elementary step Al(CH₃)ClI* → AlClI* + CH₃* on θ-CuAl₂(001) with Al termination / rev-vdW-DF2 (remark: this method missed its lab check) / reaction barrier measured from the adsorbed reactant: 0.72 eV / apparent activation energy relative to the gas-phase reactant: -1.09 eV
amorphous-phase RhAl, amorphized by a melt-quench cycle / PBEsol (remark: a learned potential made the glass) / mass density (ρ_m): 7.69 g/cm3 / volume change from the Pm-3m crystal with as many atoms (uncertain by 0.5 points or more): 7.0 %
amorphous In-Ga-Zn-O (In:Ga:Zn = 5:1:6), O atom (bonded to 1 In, 1 Ga and 2 Zn at 1.85 to 2.11 Å), pristine structure from quench run 4 / LAK on r2SCAN geometries (remark: such values missed their lab check; a learned potential made the glass) / ¹⁷O quadrupolar coupling constant C_Q: 2.77 MHz
monoclinic ZrO2 (P21/c), Zn on Zr's site, charge -2 / r2SCAN (remark: such values missed their lab check) / O 1s XPS binding energy shift from the pristine host (initial-state approximation, one atom 3.6 Å away from the defect center): -0.28 eV
electron-impact ion-pair formation from gas-phase SiS₂ giving SiS⁺ and S⁻ / B2GP-PLYP-D3(BJ)//ωB97X-D3(BJ) (remark: not checked against measurements) / E_th (thermochemical, 0 K): 11.69 eV
zb-AlN:In with In on 41.7% of cation sites, relaxed lattice parameters and positions (zero stress), one Al₂₈In₂₀N₄₈ SQS, no configurational averaging / PBEsol (remark: not checked against measurements) / a lattice parameter: 4.622 Å
SiCl₂I₂ on the Si-terminated (101̄2) surface of NbSi₂ / r2SCAN+rVV10//rev-vdW-DF2 (remark: the same calculation in rev-vdW-DF2 missed its lab check) / adsorption energy (negative values indicate binding): -0.69 eV / formation energy with HCl(g), SiH₄(g), HI(g) and H₂(g) as reference species: -3.67 eV
EtI adsorbed on amorphous SiO2 with 2.1 OSiMe3 and 2.1 OH per nm², molecular adsorbate, areal density 0.69 nm⁻² / RPBE-D3//r2SCAN+rVV10 (remark: not checked against measurements; distant slab atoms move, so it may depend on the cell's size; one small patch, and a learned potential made the glass; the surface is metastable, as it has a lower form) / E_ads (negative for stable adsorption): -0.48 eV